Calculated properties

Compound & System & Method & Remark & Harmonic vibrational frequency [cm-1] \\
\hline
SiO2(101) (α-cristobalite, 4.9 single silanols/nm²) & gain peak (mostly the rock of CH3 bonded to N) in the infrared difference spectrum (after less before, reacting groups only, field normal to the surface, 20 cm-1 line width) of the step Hf-O-H* + Hf(NMe2)4 → Hf-O-Hf(NMe2)3* + HNMe2 (earlier: HfCl4 binds at O-H and loses Cl as HCl, then H2O replaces the grafted group's Cl with OH, releasing HCl (three times)), in-plane cell area of 1.6 nm² & r2SCAN+rVV10 & such values missed their lab check in r2SCAN+rVV10; the product may have lower forms & 1281 \\